DFT results

We ran r²SCAN on Zn$_{4}$PtY$_{5}$ (space group P4/mmm) and found that its width of the hyperbolic region is 0.00 eV and its average interband ε₂ between 800 and 2500 nm is 25.
We ran r²SCAN on Ta3Mn (space group Immm) and found that its width of the hyperbolic region is 0.00 eV and its average interband ε₂ between 800 and 2500 nm is 35.
When CuYSi (space group P6$_{3}$/mmc) is calculated with r²SCAN, the width of the hyperbolic region is 0.18 eV and the average interband ε₂ between 800 and 2500 nm is 31.
When AuPdSe$_{4}$ (space group C2/m) is calculated with r²SCAN, the width of the hyperbolic region is 0.00 eV and the average interband ε₂ between 800 and 2500 nm is 56.
We ran r²SCAN on RhZrHfSc (space group P4mm) and found that its width of the hyperbolic region is 0.00 eV and its average interband ε₂ between 800 and 2500 nm is 40.
We ran r²SCAN on GaZn$_{4}$Ag$_{2}$ (space group C2/m) and found that its width of the hyperbolic region is 0.00 eV and its average interband ε₂ between 800 and 2500 nm is 37.
When PtFeW$_{2}$ (space group P4/mmm) is calculated with r²SCAN, the width of the hyperbolic region is 0.00 eV and the average interband ε₂ between 800 and 2500 nm is 54.
When ordered CaGa$_{0.8}$Al$_{0.2}$ (space group P4/mmm) is calculated with r²SCAN, the width of the hyperbolic region is 0.00 eV and the average interband ε₂ between 800 and 2500 nm is 12.
We ran r²SCAN on ordered Ta$_{2.5}$Nb$_{0.5}$Mo$_{2}$ (space group P4/mmm) and found that its width of the hyperbolic region is 0.00 eV and its average interband ε₂ between 800 and 2500 nm is 34.
When Pd8Bi2As (space group P4/mmm) is calculated with r²SCAN, the width of the hyperbolic region is 0.00 eV and the average interband ε₂ between 800 and 2500 nm is 35.
We ran r²SCAN on In$_{9}$Ag$_{2}$Y$_{3}$ (space group Immm) and found that its width of the hyperbolic region is 0.00 eV and its average interband ε₂ between 800 and 2500 nm is 44.
When VCoRu2 (space group P4/mmm) is calculated with r²SCAN, the width of the hyperbolic region is 0.00 eV and the average interband ε₂ between 800 and 2500 nm is 68.
We ran r²SCAN on CuCa (space group Pnma) and found that its width of the hyperbolic region is 0.00 eV and its average interband ε₂ between 800 and 2500 nm is 35.
When Ca2CuZn (space group P4/mmm) is calculated with r²SCAN, the width of the hyperbolic region is 0.00 eV and the average interband ε₂ between 800 and 2500 nm is 11.
When ZrNi9Sb2 (space group P4/mmm) is calculated with r²SCAN, the width of the hyperbolic region is 0.00 eV and the average interband ε₂ between 800 and 2500 nm is 46.
When In$_{5}$Sc$_{4}$Ca (space group P4/mmm) is calculated with r²SCAN, the width of the hyperbolic region is 0.00 eV and the average interband ε₂ between 800 and 2500 nm is 35.